rhombohedral La6CoRu in R-3 | DFT (r2SCAN) | ΔHf: -0.1 eV atom⁻¹
monoclinic K3PuO4(OH)2·2H2O in P2_1/c | DFT (r2SCAN) | elastic constant C44: 10.0 GPa | elastic constant C55: 20.1 GPa | elastic constant C66: 11.3 GPa | elastic constant C15: -2.8 GPa | elastic constant C25: -0.7 GPa | elastic constant C35: 4.0 GPa